Computed values

| formula | symmetry | functional | remark | result |
|---|---|---|---|---|
| triclinic C$_{25}$H$_{34}$O$_{3}$ | P1 | r2SCAN+rVV10 | - | bulk modulus divided by modulus of rigidity 1.98; longitudinal acoustic velocity 3.87 km s⁻¹; transverse speed of sound 2.13 km s⁻¹; Debye sound velocity v$_{D}$ 2.37 km s⁻¹; Debye temperature T$_{D}$ 350 K; minimum lattice thermal conductivity κ$_{min}$ 1.1 W m⁻¹ K⁻¹ |
| monoclinic Y$_{6}$NiTe$_{5}$ | C2/m | r2SCAN+rVV10 | - | shortest Y–Ni bond length 2.67 Å; shortest Y–Te bond length 3.08 Å |
| Ba4MgSi2N6 | Fddd | r2SCAN shifted to the HSE06 gap | - | computed absorption onset energy minus bandgap 0.20 eV; energy at which direct absorption first reaches 10 per micrometre 3.32 eV; direct optical absorption coefficient α at λ = 589 nm 0.00 per μm; photovoltaic efficiency limit of a 0.5 μm film from direct optical transitions 6.7 % |
| monoclinic Y$_{5}$HfP$_{6}$ | C2/m | r2SCAN | metallic, and in good metals electrons carry most of the heat | bulk modulus divided by modulus of rigidity 1.40; longitudinal acoustic velocity 6.16 km s⁻¹; transverse speed of sound 3.72 km s⁻¹; Debye sound velocity v$_{D}$ 4.12 km s⁻¹; Debye temperature T$_{D}$ 438 K; minimum lattice thermal conductivity κ$_{min}$ 0.97 W m⁻¹ K⁻¹ |
| tetragonal MgPt$_{6}$Sb | P4/mmm | r2SCAN | - | CIE 1976 lightness 82; CIELAB red-green coordinate a* -3; CIELAB b* (+ yellow, − blue) 0.00; C*$_{ab}$ 3 |
| Mg2Zr2Rh3 | R-3m | r2SCAN | - | Zr quadrupolar coupling magnitude 35.2 MHz; highest pure quadrupole resonance frequency of zirconium 10.6 MHz |
| CuFe2Cl6 | Cc | r2SCAN+U+rVV10 shifted to the HSE06 gap | - | computed absorption onset energy minus bandgap 0.01 eV; energy at which direct absorption first reaches 10 per micrometre 1.36 eV; direct optical absorption coefficient α at λ = 589 nm 2.5 per μm; photovoltaic efficiency limit of a 0.5 μm film from direct optical transitions 25.9 % |
| tetragonal MgZrIn$_{2}$ | P4/mmm | r2SCAN | - | mean Bader atomic volume of magnesium 6.8 Å3; mean Bader atomic volume of zirconium 20.1 Å3; mean Bader atomic volume of indium 29.5 Å3 |
| monoclinic K$_{2}$CaUTe$_{4}$ | P2/m | r2SCAN+rVV10 | - | enthalpy of formation -1.40 eV/atom |
| orthorhombic Tl$_{5}$SeBr$_{2}$F | Cmc2$_{1}$ | r2SCAN+rVV10 | - | mean net atomic charge of Tl from Bader analysis 0.61 e; mean net atomic charge of Se from Bader analysis -0.91 e; mean net atomic charge of Br from Bader analysis -0.66 e; mean net atomic charge of F from Bader analysis -0.80 e |
| NdCo4B | P6/mmm | r2SCAN | - | B site magnetic moment without 4f moments -0.08 Bohr magnetons |
| monoclinic K$_{3}$AmF$_{7}$ | Cm | r2SCAN | - | energy separation to the next valence band of the same spin 0.07 eV; absolute energy difference between the majority- and minority-spin VBMs 1.50 eV |
| orthorhombic perfluoroammonium tetrafluoroborate | Pbcm | r2SCAN+rVV10 | - | modulus of rigidity 9.0 GPa; Young's modulus of elasticity 23.5 GPa; Poisson ratio 0.30; density ρ 2.53 g cm⁻³; bulk modulus 18.5 GPa; universal elastic anisotropy index 2.3 |
| Sr2(Cl2)(SeO4)2 | C2/m | r2SCAN | - | mean atomic volume 19.5 Å3/atom |
| La2Pd5Ge | I4mm | r2SCAN | - | electric field gradient V$_{zz}$ at La 6.88 ×10²¹ V/m²; La quadrupolar asymmetry parameter η$_{Q}$ 0.16; La quadrupolar coupling magnitude 34.3 MHz; highest pure quadrupole resonance frequency of lanthanum 7.32 MHz; electric field gradient V$_{zz}$ at Ge 4.85 ×10²¹ V/m²; Ge quadrupolar asymmetry parameter η$_{Q}$ 0.00 |
| BaNiGa3 | I4mm | r2SCAN | - | Im ε$_{inter}$ at ħω = 0.5 eV 54; Im ε$_{inter}$ at ħω = 0.75 eV 40; Im ε$_{inter}$ at ħω = 1 eV 42; Im ε$_{inter}$ at ħω = 1.25 eV 29; Im ε$_{inter}$ at ħω = 1.5 eV 25; Im ε$_{inter}$ at ħω = 2 eV 13 |
| Rb3PbHg2F9 | P-3m1 | r2SCAN | - | shortest Hg–F bond length 2.26 Å; shortest Pb–F bond length 2.38 Å; shortest Rb–F bond length 2.99 Å |
| orthorhombic TaNbGe | Pnma | r2SCAN | - | elastic tensor component C$_{44}$ 120 GPa; elastic tensor component C$_{55}$ 87.3 GPa; elastic tensor component C$_{66}$ 155 GPa |
| Sr2TiVO6 | C2/m | r2SCAN+U | - | enthalpy of formation -3.20 eV/atom |
| hexagonal TiRuAs | P$\bar{6}$2m | r2SCAN | - | unscreened plasma frequency 2.56 eV; RMS Fermi velocity 1.85 ×10⁵ m/s; interconnect figure of merit ρλ 15.5 ×10⁻¹⁶ Ω m²; minimum plasma energy ħω_p 1.74 eV; maximum plasma energy ħω_p 3.68 eV; resistivity scaling figure of merit ρλ for the best axis 7.66 ×10⁻¹⁶ Ω m² |
| CuPaSn2S5 | Cmc21 | r2SCAN+rVV10 | - | shortest Cu–S bond length 2.29 Å; shortest Sn–S bond length 2.60 Å; shortest Pa–S bond length 2.63 Å |
| HfNi4Si2 | P42/mnm | r2SCAN | - | unscreened plasma frequency 3.01 eV; RMS Fermi velocity 2.67 ×10⁵ m/s; interconnect figure of merit ρλ 15.8 ×10⁻¹⁶ Ω m²; minimum plasma energy ħω_p 2.91 eV; maximum plasma energy ħω_p 3.20 eV; resistivity scaling figure of merit ρλ for the best axis 14.6 ×10⁻¹⁶ Ω m² |
| tetragonal Au$_{2}$PtIn | P4/mmm | r2SCAN | - | bulk resistivity times mean free path along the axis where the product is largest 10.5 ×10⁻¹⁶ Ω m² |
| tetragonal PmNpO$_{4}$ | P4/mbm | r2SCAN shifted to the HSE06 gap | 4f levels left out | energy at which direct absorption first reaches 1 per micrometre 3.14 eV; computed absorption onset energy minus bandgap 0.32 eV; energy at which direct absorption first reaches 10 per micrometre 4.03 eV; direct optical absorption coefficient α at λ = 589 nm 0.00 per μm; photovoltaic efficiency limit of a 0.5 μm film from direct optical transitions 2.7 % |
| orthorhombic BaZnSiS$_{4}$ | Fdd2 | r2SCAN+rVV10 | - | m$_{h}$* along c 0.77 m_0; hole effective mass along [100] 1.5 m_0; b-axis hole effective mass 44 m_0 |
| C5H8N2 | P21/c | r2SCAN+rVV10 | - | distance to the convex hull 145 meV/atom; cohesive energy E$_{c}$ 4.55 eV/atom; density ρ 1.24 g cm⁻³ |
| Sc5Mn2C7 | Cmmm | r2SCAN | metallic, and in good metals electrons carry most of the heat | bulk modulus divided by modulus of rigidity 1.39; longitudinal acoustic velocity 7.76 km s⁻¹; transverse speed of sound 4.70 km s⁻¹; Debye sound velocity v$_{D}$ 5.20 km s⁻¹; Debye temperature T$_{D}$ 680 K; minimum lattice thermal conductivity κ$_{min}$ 1.8 W m⁻¹ K⁻¹ |
| orthorhombic HfMoN$_{2}$ | Pnma | r2SCAN | - | mean net atomic charge of Hf from Bader analysis 2.24 e; mean net atomic charge of Mo from Bader analysis 1.14 e; mean net atomic charge of N from Bader analysis -1.69 e |
| monoclinic SrLa$_{2}$RhO$_{6}$ | P2$_{1}$/c | r2SCAN shifted to the HSE06 gap | - | refractive index at 589 nm normal to the bc plane 2.35; refractive index at 589 nm for light polarized along c 2.11; refractive index n$_{b}$ at 589 nm 2.65 |
| orthorhombic Sc$_{4}$CuC$_{2}$ | Cmcm | r2SCAN | - | mean atomic volume 16.1 Å3/atom |
| Ba3ZnU2O9 | P-3m1 | r2SCAN+U | - | net magnetic moment μ 0.00 μB per atom |
| KNb(PO4)2 | C2/c | r2SCAN | - | m*$_{DOS}$ (electrons) 2.6 m_0; conduction-band effective DOS at 300 K 1.1e+20 cm⁻³; CB1–CB2 separation 0.03 eV; hole effective mass 17 m_0; effective hole mass for density of states calculations 17 m_0; 300 K effective density of valence-band states N$_{V}$ 1.8e+21 cm⁻³ |